At the GGA-PBEsol level, rhombohedral Na2LiAg3C6 (space group R32, #155) (remark: doubtful: two programs disagree under PBEsol) shows a median energy of the optical transitions of 5.145 eV.
At the r²SCAN level, tetragonal Cs3GaF6 (space group I4/mmm, #139) shows a median energy of the optical transitions of 14.08 eV.
At the HSE06+BSE level, tetragonal TlAlPo2 (space group I4/mcm, #140) shows a median energy of the optical transitions of 3.008 eV.
According to r²SCAN, cubic Cs2LiRhF6 (space group Fm-3m, #225) has a median energy of the optical transitions of 12.85 eV.
At the LAK level, trigonal ordered Cs0.5K0.5GeAs (space group P3m1, #156) shows a median energy of the optical transitions of 3.639 eV.
At the mBJ level, Rb2SnH5F (space group I4mm) shows a median energy of the optical transitions of 10.50 eV.
According to GGA-PBEsol, trigonal InGa4AlN6 (space group P3, #143) has a median energy of the optical transitions of 7.089 eV and a hole mass (harmonic mean over directions) of 0.426 m_e.
According to HSE06+BSE, orthorhombic ordered Sn0.25Ge0.75Se0.75Te0.25 (space group Amm2, #38) (+2% (100) biaxial strain, out-of-plane dimension fixed) has a median energy of the optical transitions of 1.886 eV.
At the HSE06+BSE level, orthorhombic ordered Zn0.5Cd0.5Se0.25Te0.75 (space group Amm2, #38) shows a median energy of the optical transitions of 4.119 eV.
At the r²SCAN level, Ba2Sc2O5 (space group Pbam) (at 6 GPa) shows a median energy of the optical transitions of 8.875 eV.
At the r2SCAN+D3(BJ) level, monoclinic AgAuBr4 (space group C2/m, #12) shows a median energy of the optical transitions of 1.121 eV.
At the SCAN level, tetragonal AlHf2NbO8 (space group I-4m2, #119) (-2.4% isotropic strain within the (001) plane) shows a median energy of the optical transitions of 8.780 eV.
At the r²SCAN level, orthorhombic bismuth orthoniobate (space group Cmcm, #63) shows a median energy of the optical transitions of 7.248 eV.
At the r²SCAN level, monoclinic ordered Sn0.75Ge0.25Te (space group P2/c, #13) (ε_[001] = -1.5%, uniaxial) shows a median energy of the optical transitions of 1.518 eV, an energy relative to the unstrained cell of 1.438 meV/atom and a uniaxial stress, positive in tension of -0.896 GPa.
According to GGA-PBEsol, orthorhombic Ga2AlB2N5 (space group Imm2, #44) ([010], [001] shear strain component = +3.6%) has a median energy of the optical transitions of 8.855 eV, an energy relative to the unstrained cell of 7.657 meV/atom and a shear stress of 7.759 GPa.
At the r²SCAN level, CaNbVO6 (space group Cm) shows a median energy of the optical transitions of 6.653 eV.
At the HLE17 level, orthorhombic AgCNS shows a median energy of the optical transitions of 7.218 eV.
At the r²SCAN level, monoclinic InBiSi2O7 (space group C2, #5) shows a median energy of the optical transitions of 9.369 eV.
At the HSEsol level, cubic Sr2HgGe (space group Fm-3m, #225) shows a median energy of the optical transitions of 0.658 eV.
According to DD-PBE0, cubic SiC2N4 (space group Pn-3m, #224) (+1.2% isotropic strain within the (111) plane) has a median energy of the optical transitions of 9.820 eV.
At the DFT-LDA level, rhombohedral carbon dioxide (space group R-3m, #166) shows a median energy of the optical transitions of 9.148 eV.
According to HSE, monoclinic Zn2MgWO6 (space group P21/c, #14) has a median energy of the optical transitions of 8.258 eV.
According to vdW-DF2, ZnN6 (space group C2) (at 6 GPa) has a median energy of the optical transitions of 5.637 eV.
At the GGA-PBEsol level, CuCd2GaS4 (space group Pmn21) (on the lattice of CuCd2GaSe4) shows a median energy of the optical transitions of 4.048 eV.